Computed values

Y2AuCu (space group Pmc21) was studied in PET-MAD-S 1.6 (machine-learned potential) (remark: without LO-TO splitting), where its highest optical phonon frequency at Γ equals 167 cm⁻¹.
A sheet of GeSeTe (+1% biaxial strain in its plane) was studied in SevenNet-0 (machine-learned potential) (remark: without LO-TO splitting), where its highest optical phonon frequency at Γ equals 212 cm⁻¹.
Sn7Si5 (space group Pm) was studied in GFN1-xTB (tight binding) (remark: without LO-TO splitting), where its highest optical phonon frequency at Γ equals 447 cm⁻¹.
CuNi7Sn8 (space group P-3m1) was studied in SevenNet-0 (machine-learned potential) (remark: without LO-TO splitting), where its highest optical phonon frequency at Γ equals 223 cm⁻¹.
Within SevenNet-0 (machine-learned potential), Zr2Nb5 (space group I4/mmm) (remark: without LO-TO splitting) is found to have a highest optical phonon frequency at Γ of 169 cm⁻¹.
Ti2Ni4AlGa (space group P4/mmm) was studied in HSE06 (remark: doubtful: it relaxed to a cell whose proportions differ from the given one's by over 8%; without LO-TO splitting), where its highest optical phonon frequency at Γ equals 319 cm⁻¹.
InGeO3 (space group P-31m) was studied in SevenNet-l3i5 (machine-learned potential) (remark: without LO-TO splitting), where its highest optical phonon frequency at Γ equals 671 cm⁻¹.
MgCdC2N4 (space group R-3m) was studied in PET-OMat-S (machine-learned potential) (remark: without LO-TO splitting), where its highest optical phonon frequency at Γ equals 2257 cm⁻¹.
Within PET-MAD-S 1.6 (machine-learned potential), CdSn4S2Te3 (space group I4/mmm) (remark: without LO-TO splitting) is found to have a highest optical phonon frequency at Γ of 174 cm⁻¹.
C2Cl6Br5SeTa (space group Cmc2_1) was studied in rVV10 (remark: without LO-TO splitting), where its highest optical phonon frequency at Γ equals 711 cm⁻¹.
Zr2WGe6 (space group C222) was studied in PBEsol (remark: without LO-TO splitting), where its highest optical phonon frequency at Γ equals 267 cm⁻¹.
Within PET-OMAD-S (machine-learned potential), Si3Ge6C (space group R3m) (remark: without LO-TO splitting) is found to have a highest optical phonon frequency at Γ of 717 cm⁻¹.
Hf2RePt (space group P4/mmm) was studied in optB88-vdW (remark: without LO-TO splitting), where its highest optical phonon frequency at Γ equals 190 cm⁻¹.
Within PBEsol, CoFeAs (space group P4/nmm) (remark: without LO-TO splitting) is found to have a highest optical phonon frequency at Γ of 347 cm⁻¹.
Within PET-OMAD-S (machine-learned potential), AlCuSSe (space group C2/m) (remark: without LO-TO splitting) is found to have a highest optical phonon frequency at Γ of 387 cm⁻¹.
InGaAs2 (space group P3m1) was studied in vdW-DF2 (remark: without LO-TO splitting), where its highest optical phonon frequency at Γ equals 209 cm⁻¹.
Sc2MnCo3 (space group Cmmm) was studied in PET-OMat-S (machine-learned potential) (remark: without LO-TO splitting), where its highest optical phonon frequency at Γ equals 274 cm⁻¹.
Co2Rh3NiAl6 (space group Pm) was studied in PET-OMat-S (machine-learned potential) (remark: without LO-TO splitting), where its highest optical phonon frequency at Γ equals 403 cm⁻¹.
AuGaClBr3 (space group P1) was studied in r2SCAN (remark: without LO-TO splitting), where its highest optical phonon frequency at Γ equals 392 cm⁻¹.
Within EAM (force field), Ni5Cu3 (space group R-3m) (remark: without LO-TO splitting) is found to have a highest optical phonon frequency at Γ of 312 cm⁻¹.
Within PBEsol, TiSn (space group P63/mmc) (remark: without LO-TO splitting) is found to have a highest optical phonon frequency at Γ of 280 cm⁻¹.
Within PET-MAD-S 1.6 (machine-learned potential), CsLiGeF6 (space group P312) (remark: without LO-TO splitting) is found to have a highest optical phonon frequency at Γ of 604 cm⁻¹.
MnInAsSe (space group R3m) was studied in SevenNet-0 (machine-learned potential) (remark: not the ground state; without LO-TO splitting), where its highest optical phonon frequency at Γ equals 200 cm⁻¹.
InAl2 (space group P-3m1) (-2% biaxial strain in the (0001) plane) was studied in WC (remark: without LO-TO splitting), where its highest optical phonon frequency at Γ equals 256 cm⁻¹.